Computed values

According to RPBE on r2SCAN geometries, K on Ti's site in amorphous TiB2 (mean over sites) (remark: not checked against measurements; a learned potential made the glass; sites were chosen for an easy hop of the host's atom) has an energy barrier for hopping into an adjacent Ti vacancy of 0.64 eV.

At the HISS level, an O vacancy with added NH near the interface of orthorhombic Hf0.5Zr0.5O2(100) on amorphous SiO2 (0.3 Å into the orthorhombic Hf0.5Zr0.5O2 from interface 1) (remark: one site in one model; shallow levels aren't counted; the passivant doesn't stay bonded at the defect; the defect moves or rebonds away from this site; includes a wider rearrangement of the stack; a more oxidized form may be more stable; its depth differs with its charge) shows a stable charge q for EF at the VBM of orthorhombic Hf0.5Zr0.5O2 of 6 e and a stable charge q for EF at the CBM of orthorhombic Hf0.5Zr0.5O2 of -1 e.

At the LAK on r2SCAN geometries level, a Zn atom (bonded to 4 O at 1.92 to 2.09 Å) in amorphous oxide of In and Zn in the atomic ratio 5:1 (defect-free, quenched sample 3) (remark: such values missed their lab check; a learned potential made the glass) shows an electric quadrupole interaction constant C_Q(⁶⁷Zn) of 23.6 MHz.

At the BEEF-vdW on rev-vdW-DF2 geometries level, an ordered monolayer of the phosphonic acid C12H27O3P (R-PO(OH)2 → RPO3H* + ½ H2, R = dodecyl) on clean Ti(0001) single-crystal surface (3.37 molecules per nm², 1 per cell) (remark: this kind of calculation missed its lab check; r2SCAN+rVV10's magnetism here may be an artefact; such changes were mostly too negative; without spin, though the layer may be magnetic) shows a work-function modification Δϕ due to the coating of -1.80 eV.